Simulation summary

With ωB97M-V//ωB97X-D3(BJ), we obtain for the gas-phase reaction IrF(CO)3⁻ → Ir(CO)3⁻ + F (remark: not checked against measurements; far from the other functionals) an E_diss at 0 K of 3.64 eV.

Calculations on the gas-phase dissociation IrCp(CO)(NH3)⁻ (in loosely held pieces) → Ir(CO)(NH3)⁻ + Cp with ωB97M-V//ωB97X-D3(BJ) (remark: not checked against measurements) yield an E_diss at 0 K of 3.02 eV.